| Compound | Symmetry | Theory | Result |
|---|---|---|---|
| aluminum boride (AlB2) | P6/mmm | r2SCAN | visible light transmittance of a 10 nm film 52 % |
| cesium nickel iodide (Cs2NiI4) | P4/mmm | r2SCAN+U+rVV10 | distance between the nearest nickel and iodine atoms 2.69 Å; distance between the nearest cesium and iodine atoms 3.88 Å |
| monoclinic V2O5(001)/rhombohedral CrGeTe3(0001) heterojunction | - | r2SCAN+rVV10 with HSE06 band edges | band offset VBM(V2O5) − VBM(CrGeTe3) -2.62 eV; band offset CBM(V2O5) − CBM(CrGeTe3) -0.34 eV |
| Mg-Hf-Ir-Zn compound MgHfIr4Zn2 | P4/mmm | r2SCAN | EFG tensor eigenvalue V_zz for Hf -1.01 ×10²¹ V/m² |